First-principles data

When the (100) surface of Be11PtSe12 (Pmna) is calculated with DFT (r2SCAN), the surface energy σ is 0.03 J m⁻².